{"formula": "dissociative ionization of gas-phase InHI2 by electron impact to give InI2⁺ + H + 2e⁻", "xc": "B2GP-PLYP-D3(BJ)//ωB97X-D3(BJ)", "remark": "not checked against measurements", "thermochemical threshold energy at 0 K [eV]": 9.87}
{"formula": "transition state in the aqueous cleavage of the Ge-Ge bond of GeH2(GeH3)-GeH3 (a cluster model of germanium) by HF with acetic acid", "case": "3 further explicit waters, etchant at 1 mol/L, its parts already together, direct path with no adduct; at this point: Ge-F forms, Ge-Ge breaks and 2 H transfers", "xc": "B3LYP-D4/C-PCM", "Ge-Ge distance (bond to the leaving group) [Å]": 3.472, "magnitude of the imaginary frequency [cm-1]": 518, "Ge-F distance (forming bond) [Å]": 1.856, "angle between the forming bond and the bond to the leaving group [degrees]": 165}
{"formula": "gas-phase reaction PMe2(NMe2) → PMe2 + NMe2", "xc": "a collision-limit estimate on ωB97M(2)//PBE0-D3(BJ)", "remark": "not checked against measurements", "log10 of an upper bound on the high-pressure rate constant in s⁻¹ (200 °C)": -13.5, "log10 of an upper bound on the high-pressure rate constant in s⁻¹ (300 °C)": -7.8, "log10 of an upper bound on the high-pressure rate constant in s⁻¹ (400 °C)": -3.8}
{"formula": "PhEt adsorbed on Ru(10-11)", "case": "PhEt: ethylbenzene", "xc": "detailed balance with unit sticking on rev-vdW-DF2", "remark": "this method missed its lab check on binding energies", "log10 of the desorption rate constant in s⁻¹ (200 °C)": -11.5, "log10 of the desorption rate constant in s⁻¹ (300 °C)": -6.2, "log10 of the desorption rate constant in s⁻¹ (400 °C)": -2.5}
{"formula": "glassy InGaZnO4", "case": "O atom (bonded to 1 In and 2 Ga; 3.57 Å from the defect) at an O vacancy (charge +2; the missing O was bonded to 1 In, 1 Ga and 1 Zn; nearest metals Ga at 2.3 Å, In at 2.5 Å, Zn at 2.7 Å, Ga at 2.7 Å and Ga at 3.2 Å)", "xc": "r²SCAN", "remark": "such values missed their lab check; a learned potential made the glass", "quadrupole coupling C_Q of ¹⁷O [MHz]": 3.88, "field-gradient asymmetry η": 0.35}
{"formula": "orthorhombic (oIII, Pca2_1) HfO2 with 1.56% of its oxygen sites left vacant without charge compensation", "case": "(001) film at -2% biaxial strain, Hf32O63 cell, uniform polarization reversal with the polar and spacer layers swapping roles", "xc": "GGA-PBEsol", "remark": "not checked against measurements", "switching barrier [meV per formula unit]": 80.0, "energy of the reversed state relative to the start, with the dopants left in place [meV per formula unit]": 5.9, "spontaneous polarization (half the charge switched along c) [μC/cm²]": 60.8}
{"formula": "reaction of [Co(H2O)6]²⁺ with C3H5NO2S²⁻ in water to give [Co(C3H5NO2S)(H2O)3] and 3 H2O", "case": "ligand, in any protonation state: L-cysteinate", "xc": "LC-ωPBE-D3(BJ)/SMD//B3LYP-D4 with no outer waters", "remark": "the same calculation in ωB97M-V/SMD missed its lab check; the method's mean absolute error on like measurements is 8.8 log units", "log10 of the binding constant at 25 °C": 30.3}
{"formula": "4-layer stack of H-MoTe2 in AbA BcB CbC BaB stacking", "case": "sites lettered from the bottom, anions in capitals", "xc": "optB86b-vdW", "remark": "not checked against measurements", "lattice constant (fixed at the lone layer's) [Å]": 3.518, "interlayer binding energy (per interface) [meV/Å²]": 25.30, "electrostatic potential step (vacuum above minus below) [mV]": -113.0, "out-of-plane 2D polarization (positive upward) [pC/m]": -1.001}
{"formula": "BuNH2 adsorbed on Si(100)-(2×1), with one OH and one H on each dimer, and every OH on the same side of the row", "case": "coverage 0.85 per nm², intact", "xc": "r2SCAN+rVV10", "deformation energy of the surface [eV]": 0.22, "deformation energy of the adsorbate [eV]": 0.02, "interaction energy of the deformed adsorbate and surface [eV]": -1.19, "nonlocal dispersion term of the adsorption energy [eV]": -0.28}
{"formula": "ion-pair production in the gas phase (e + OsOF → OsO⁺ + F⁻ + e)", "xc": "ωB97M-V//ωB97X-D3(BJ)", "remark": "not checked against measurements; a ground state's spin is unsure", "thermochemical threshold energy at 0 K [eV]": 11.14}
{"formula": "sinoite (disilicon dinitride oxide)", "case": "B_Si-Va_N complex, charge 0", "xc": "r²SCAN", "Bader charge of O (one atom 1.8 Å from the defect's centre) [e]": -1.63, "Bader charge of N (one atom 1.9 Å from the defect's centre) [e]": -2.26, "Bader charge of N (one atom 2.0 Å from the defect's centre) [e]": -2.29, "Bader charge of Si (one atom 2.4 Å from the defect's centre) [e]": 2.32, "Bader charge of Si (one atom 2.5 Å from the defect's centre) [e]": 2.38, "Bader charge of Si (one atom 2.8 Å from the defect's centre) [e]": 3.12}
{"formula": "uncharged aqueous species [Pb(OH)2(H2O)2]", "case": "distorted seesaw, singlet", "xc": "ωB97M-V/SMD//B3LYP-D4 with no outer waters", "intrinsic atomic orbital charge on Pb [e]": 1.19, "mean intrinsic atomic orbital charge per hydroxide ligand [e]": -0.68, "mean intrinsic atomic orbital charge per water ligand [e]": 0.08, "intrinsic atomic orbital charge on the most positive H [e]": 0.419}
{"formula": "aqueous-phase rupture of the W–O linkage in WO2(OH)-OWO2OH, a cluster mimicking WO3, by HF2⁻ in the presence of NH4⁺", "case": "3 further explicit waters, etchant at 1 mol/L, its parts already together, a path on which the metal first binds the new group", "xc": "PBE0-D3(BJ)/SMD//B3LYP-D4", "remark": "this method missed its lab check; the change with temperature is unreliable; the metal has fewer neighbors than in many solids, so may react far more easily than its film; the metal may hold too few waters; ωB97M-V's barriers on metals are below measured ones; forms with a further bridge, which can be much lower, were left out", "log10 of the Eyring rate per bond in s⁻¹ (80 °C, 1 mol/L of preassociated etchant)": 5.8}
{"formula": "splitting of surface-bound RuO4 into adsorbed RuO3 and one oxygen adatom on the aluminum-terminated (100) face of RuAl precovered with 22.3 ruthenium atoms per square nanometer", "case": "1.07 nm² cell", "xc": "harmonic transition-state theory on RPBE//rev-vdW-DF2", "remark": "the surface itself rearranges; the layer rearranges into a lower form than its reference; the layer is metastable; may be too fast, as any rise to the separated fragments isn't counted", "log10 of the reaction probability per collision from the gas (300 °C)": 0.0}
{"formula": "AlN(0001) slab with its topmost Al atoms present as 75% Al–OH and 25% Al–H2O", "case": "band of the O-H stretch of OH bonded to Al (2 modes per cell), 1.0 nm² cell", "xc": "r2SCAN+rVV10", "remark": "not checked against measurements; the slab has an unscreened polarization field; noisy force constants", "infrared intensity (per cell, field normal to the surface) [km/mol]": 17}
{"formula": "metal-ferroelectric-metal stack of (111)-oriented Pca2_1 HfO2 and Rh(111) electrodes at zero bias", "case": "6 cation planes thick, fcc Rh strained to fit the film, abrupt single-domain model, polarization counted from cubic fluorite", "xc": "PBEsol with a finer k-mesh on r2SCAN+rVV10 geometries", "remark": "the same calculation in r2SCAN+rVV10 missed its lab check; includes any change in the interface's bonding", "change in the electron barrier on polarization switching (pointing away from the electrode minus toward it) [eV]": -0.09}
{"formula": "F occupying the oxygen site in a-Ga2O3", "case": "at an O site originally bonded to Ga at 1.90 Å, Ga at 1.90 Å, Ga at 1.98 Å, Fermi level at the conduction band minimum, against ½F2 and ½O2", "xc": "DD-PBE0", "remark": "a learned potential made the glass; not checked against measurements; one site in one model", "formation energy (charge +1) [eV]": 0.88, "formation energy (charge -1) [eV]": -0.19}
{"formula": "gaseous Hf(SiH3)4", "xc": "PBE0-D3(BJ)", "Hf-Si distance (centre to ligand) [Å]": 2.728, "intrinsic atomic orbital charge on the central Hf [e]": 1.14, "Bader charge on the central Hf [e]": 1.74}
{"formula": "SiOH* on Si-terminated Mo5Si3(110)", "xc": "rev-vdW-DF2", "shortest bond from adsorbate Si to surface Mo [Å]": 2.40, "shortest bond from adsorbate Si to surface Si [Å]": 2.78, "O-H bond length within the adsorbate [Å]": 0.97, "O-Si bond length within the adsorbate [Å]": 1.65}
{"formula": "an isolated pair of neutral S and Lu atoms", "case": "lowest electronic state found", "xc": "scalar-relativistic r2SCAN", "highest occupied orbital energy (2 Å apart) [eV]": -4.39}
{"formula": "amorphous In-Ga-Zn-O (In:Ga:Zn = 2:2:1)", "case": "O atom (neighbours Ga at 1.88 Å (which has 4 O), Zn at 1.96 Å (4 O), In at 2.06 Å (6 O)), defect-free, quenched sample 4, 1 eV broadening, energy scale calibrated to ZnO's measured peak", "xc": "r2SCAN with half a core hole", "remark": "not checked against measurements; a learned potential made the glass", "peak cross-section of the O K-edge absorption (1st of 3 peaks) [Mb]": 0.99, "peak cross-section of the O K-edge absorption (2nd of 3 peaks) [Mb]": 0.87, "peak cross-section of the O K-edge absorption (3rd of 3 peaks) [Mb]": 0.44}
{"formula": "bare Pt(111)", "case": "ordered monolayer of the thiol C12H26S (R-SH → RS* + ½ H2, R = dodecyl), 4.28 molecules per nm², 2 per cell", "xc": "optB88-vdW on rev-vdW-DF2 geometries", "remark": "not checked against measurements", "reaction energy per molecule (from the uncoated surface and the gas, negative if favourable) [eV]": -2.81}
{"formula": "Pca2₁ HfO2", "case": "(101) film at -1% biaxial strain, uniform polarization reversal through the tetragonal structure", "xc": "HSE06 on r2SCAN+rVV10 geometries", "remark": "not checked against measurements", "switching barrier [meV per formula unit]": 83.2}
{"formula": "hafnium zirconate", "sg": "P21, No. 4", "case": "Cr_Hf, an ordered alloy", "xc": "r²SCAN", "Bader charge of the Cr atom (defect charge +2) [e]": 2.28, "Bader charge of the Cr atom (defect charge +1) [e]": 2.18, "Bader charge of the Cr atom (defect charge 0) [e]": 2.07, "Bader charge of the Cr atom (defect charge -1) [e]": 1.88, "Bader charge of the Cr atom (defect charge -2) [e]": 1.52}